compound  space group  case  method  remark  result  measured
Hg3Zn2S3Se2  Cm, #8  -  PET-OMat-S (machine-learned potential)  -  Hill shear modulus 20.16 GPa; aggregate Young's modulus Y (VRH) 53.50 GPa; Voigt-Reuss-Hill Poisson ratio ν_VRH 0.327; longitudinal acoustic velocity (polycrystalline average) 3.487 km s⁻¹; speed of sound (shear waves, polycrystal) 1.768 km s⁻¹; θD from elastic constants 200.7 K  -
BaPdO2  P4/mmm, #123  -  SevenNet-l3i5 (machine-learned potential)  -  Hill shear modulus 46.08 GPa; aggregate Young's modulus Y (VRH) 118.8 GPa; highest Γ-point phonon frequency of the simulation cell 510.3 cm⁻¹; Voigt-Reuss-Hill Poisson ratio ν_VRH 0.289; longitudinal acoustic velocity (polycrystalline average) 4.760 km s⁻¹; speed of sound (shear waves, polycrystal) 2.591 km s⁻¹  -
Ba2ZrNbO6  P4/mmm  -  SevenNet-l3i5 (machine-learned potential)  -  Hill shear modulus 76.30 GPa; aggregate Young's modulus Y (VRH) 195.8 GPa; Voigt-Reuss-Hill Poisson ratio ν_VRH 0.283; longitudinal acoustic velocity (polycrystalline average) 6.385 km s⁻¹; speed of sound (shear waves, polycrystal) 3.512 km s⁻¹; θD from elastic constants 473.7 K  -
In4P3N  P-43m  -  GGA-PBE  -  Hill shear modulus 32.62 GPa; aggregate Young's modulus Y (VRH) 84.55 GPa; elastic modulus C11 98.59 GPa; elastic modulus C12 54.28 GPa; elastic modulus C44 42.29 GPa; Voigt-Reuss-Hill Poisson ratio ν_VRH 0.296  -
NbSiC2  P63mc  -  PET-MAD-S 1.6 (machine-learned potential)  -  Hill shear modulus 80.14 GPa; aggregate Young's modulus Y (VRH) 211.6 GPa; elastic modulus C11 320.7 GPa; elastic modulus C12 76.19 GPa; elastic modulus C13 173.2 GPa; elastic modulus C33 298.7 GPa  -
KTlTe  Pnma  -  PET-MAD-S 1.6 (machine-learned potential)  -  Hill shear modulus 4.42 GPa; aggregate Young's modulus Y (VRH) 11.39 GPa; Voigt-Reuss-Hill Poisson ratio ν_VRH 0.290; longitudinal acoustic velocity (polycrystalline average) 1.660 km s⁻¹; speed of sound (shear waves, polycrystal) 0.903 km s⁻¹; θD from elastic constants 89.26 K  -
HfNb3N4  Pm-3m, #221  -  MACE-MPA-0 (machine-learned potential)  -  Hill shear modulus 70.97 GPa; aggregate Young's modulus Y (VRH) 197.9 GPa; elastic modulus C11 580.6 GPa; elastic modulus C12 176.9 GPa; elastic modulus C44 28.85 GPa; Voigt-Reuss-Hill Poisson ratio ν_VRH 0.394  -
MgCdHgTe3  P3m1, #156  -  GGA-PBEsol  -  Hill shear modulus 13.06 GPa; aggregate Young's modulus Y (VRH) 35.31 GPa; elastic modulus C11 62.23 GPa; elastic modulus C12 32.12 GPa; elastic modulus C13 26.95 GPa  -
ScIn2GaO6  R3, #146  -  MACE-MPA-0 (machine-learned potential)  -  Hill shear modulus 67.86 GPa; aggregate Young's modulus Y (VRH) 178.6 GPa; elastic modulus C11 275.7 GPa; elastic modulus C12 138.8 GPa; elastic modulus C13 101.3 GPa; elastic modulus C33 231.7 GPa  -
AsSbSeTe2  R3m, #160  -  PET-MAD-S 1.6+D3(BJ) (machine-learned potential)  -  Hill shear modulus 18.07 GPa; aggregate Young's modulus Y (VRH) 45.60 GPa; elastic modulus C11 71.00 GPa; elastic modulus C12 21.46 GPa; elastic modulus C13 19.89 GPa; elastic modulus C33 37.18 GPa  -
Ni4CdGe  P-6m2, #187  -  PET-OMat-S (machine-learned potential)  -  Hill shear modulus 25.72 GPa; aggregate Young's modulus Y (VRH) 73.07 GPa; elastic modulus C11 217.9 GPa; elastic modulus C12 181.3 GPa; elastic modulus C13 73.42 GPa; elastic modulus C33 288.1 GPa  -
cubic CsSnCl3  Pm-3m  -  r²SCAN  -  Hill shear modulus 11.03 GPa; aggregate Young's modulus Y (VRH) 29.00 GPa; elastic modulus C11 58.09 GPa; elastic modulus C12 10.19 GPa; elastic modulus C44 6.17 GPa  -
Fe5Co2PdNi2  P4/mmm, #123  -  EAM (force field)  doubtful: it relaxed to a cell whose proportions differ from the given one's by over 8%  Hill shear modulus 53.14 GPa; aggregate Young's modulus Y (VRH) 143.3 GPa; elastic modulus C11 190.2 GPa; elastic modulus C12 151.2 GPa; elastic modulus C13 145.9 GPa; elastic modulus C33 163.7 GPa  -
galena (PbS)  -  -  GGA-PBE  -  Hill shear modulus 30.36 GPa; aggregate Young's modulus Y (VRH) 76.50 GPa; elastic modulus C11 125.9 GPa; elastic modulus C12 16.77 GPa; elastic modulus C44 20.06 GPa  shear modulus = 33 GPa (cubic, polycrystal, 293 K), Young's modulus = 70.2 GPa (300 K, from measured sound speeds, ultrasonic pulse-echo), C11 = 127 GPa (rock salt, 300 K), C12 = 29.8 GPa (cubic), C44 = 24.8 GPa (300 K)
SnSSe  P2/m, #10  -  PBE+D3(BJ)  -  Hill shear modulus 21.19 GPa; aggregate Young's modulus Y (VRH) 52.75 GPa  -
SnSrHf2O6  P4/mmm, #123  at 3 GPa  GGA-PBE  -  Hill shear modulus 93.19 GPa; aggregate Young's modulus Y (VRH) 238.1 GPa; elastic modulus C11 355.5 GPa; elastic modulus C12 89.86 GPa; elastic modulus C13 88.46 GPa  -